crystal, system, functional, remark, result
a-Si₄O₅N₂, "reaction Si-N + HCl → Si-Cl + H-N of one molecule with one Si-N bond, at one 1.62 Å bond picked for a low transition state, with the attacked Si bonded to 4 N, and the leaving N to 2 Si at an angle of 142° to the bond, in the product", r2SCAN+rVV10, a learned potential made the glass; the attacked bond doesn't fully break, Si(attacked)–N(leaving) distance 1.81 Å; separation between the Si under attack and the incoming molecule's Cl 2.12 Å; distance between the Cl of the molecule and the transferred H 3.76 Å; r(leaving N···transferred H) 1.02 Å
a-Hf₂Si₂O₅N₂, "reaction Si-N + HCl → Si-Cl + H-N of one molecule with one Si-N bond, at one 1.72 Å bond picked as typical, with the attacked Si bonded to 2 O and 2 N, and the leaving N to 3 Si at angles of 109° and 128° to the bond, in the product", r2SCAN+rVV10, a learned potential made the glass; other bonds change too; the attacked bond doesn't fully break, Si(attacked)–N(leaving) distance 1.87 Å; separation between the Si under attack and the incoming molecule's Cl 2.33 Å; distance between the Cl of the molecule and the transferred H 3.71 Å; r(leaving N···transferred H) 1.05 Å
hydrogenated amorphous silicon carbonitride (SiCN:H) with 21% H (modelled as Si46N32C26H28), "reaction Si-N + H2 → Si-H + H-N of one molecule with one Si-N bond, at one 1.79 Å bond picked as typical, with the attacked Si bonded to 4 N, and the leaving N to 3 Si at angles of 115° and 124° to the bond, in the product", r2SCAN+rVV10, the glass is a bond-switching model, Si(attacked)–N(leaving) distance 3.23 Å; d(Si–H) between the attacked atom and the attacking atom from the molecule 1.40 Å; internuclear distance r between the attacking and transferred H atoms of the molecule 1.74 Å; r(leaving N···transferred H) 1.02 Å